Computed values

compound & symmetry & functional & formation enthalpy [eV per atom] \\
\hline
Cs2PbCrCl6 & I4/m & r2SCAN+U+rVV10 & -1.77 \\
Y8SbTe4Se3 & R-3m & r2SCAN+rVV10 & -1.73 \\
La4IrIn & F-43m & r2SCAN & -0.61 \\
ZnP & P-1 & r2SCAN & -0.22 \\
C6H5OF & P21 & r2SCAN+rVV10 & -0.34 \\
La2FeGeO6 & P-1 & r2SCAN+U & -2.86 \\
Hf2AgN & Cmcm & r2SCAN & -1.00 \\
NdOs4P12 & Im-3 & r2SCAN & -0.68 \\
Y4CuAg2Al & R-3m & r2SCAN & -0.32 \\
C14H10N2O4W & C2/c & r2SCAN+rVV10 & -0.22 \\
Ca2GaAlO5 & Cmc21 & r2SCAN & -2.91 \\
KNOF2 & Pnma & r2SCAN & -1.46 \\
HfCuZnSn & Pmmm & r2SCAN & -0.20 \\
SrPd3Be2 & P6/mmm & r2SCAN & -0.60 \\
BaCo(PO4)2 & C2/m & r2SCAN+U & -2.34 \\
Ca2Pt3Ga4Si & P-4m2 & r2SCAN & -0.79 \\